According to RPBE, MgF₂ [P4₂/mnm, no. 136] (rutile-type structure, in shear on (010) along [001], other stresses relaxed) has a true stress in shear at 1.4% strain of 0.68 GPa, a true stress in shear at 3.5% strain of 1.68 GPa, a true stress in shear at 7% strain of 3.32 GPa, a true stress in shear at 10.5% strain of 4.87 GPa, a true stress in shear at 14% strain of 6.29 GPa and a true stress in shear at 17.5% strain of 7.60 GPa.
According to HSE06 on r2SCAN+rVV10 geometries, (Sr, Ti) co-doped layered hexagonal GaN with 25% Sr and 25% Ti on the cation sites, layers held flat (stress-free, one quasi-random Ga24Sr12Ti12N48 cell) (remark: this method missed its lab check) has a computed electronic band gap (counting any defect levels) of 1.92 eV.